Computed values

Formula & System & Theory & Remark & Decadic logarithm of the rate of uptake on H-terminated Si normalised to that on SiOCH (lower bound, 250 °C) & Decadic logarithm of the rate of uptake on H-terminated Si normalised to that on SiOCH (lower bound, 350 °C) & log₁₀ of the H-terminated Si to SiOCH uptake-rate ratio at 250 °C (upper limit) & log₁₀ of the H-terminated Si to SiOCH uptake-rate ratio at 350 °C (upper limit) \\
\hline
Si(100)-(2×1), with one H on each dimer atom versus methylated amorphous SiO2 (a model of SiOCH), with 2.8 Si-CH3 and 1.4 OH per nm² & initial uptake of tricarbonyl(2,3-dimethylbutadiene)ruthenium with no inhibitor, precursor partial pressure 10 Pa & transition-state theory on optB88-vdW//r2SCAN+rVV10 (no better than guessing on published processes) & r2SCAN+rVV10 missed its lab check on sticking probabilities; first steps on ideal surfaces, not a film's selectivity; one patch of a glass that a learned potential made; the limits are for a further step that takes 1 s or no time; the slab may have a lower form; this approach missed its lab check on selectivity; uptake on SiOCH may be too low & -3.3 & -2.4 & -1.5 & 0.1 \\